Simulation summary

compound & space group & case & theory & E$_{surf}$ [J/m²] \\
\hline
La$_{5}$Sb$_{4}$I & Immm, No. 71 & (001) surface & r²SCAN+rVV10 & 0.79 \\